Simulation summary

α-quartz silicon dioxide in No. 154, (As_Si–Mg_Si) defect complex, charge 0, spin 1/2, about C1 symmetry, nucleus: O with 1 Si at 1.61 Å and 1 Mg at 1.87 Å, 2.57 Å from the atom with the most spin by DD-PBE0 on HSE06 geometries (remark: HSE06, which gave the structure, may spread the hole too far) => isotropic ¹⁷O HFCC -48.3 MHz, ¹⁷O axial hyperfine parameter b with A∥ = a + 2b -49.5 MHz, ¹⁷O quadrupolar coupling constant C_Q -4.71 MHz, Voronoi atomic spin population ρ 0.299 electrons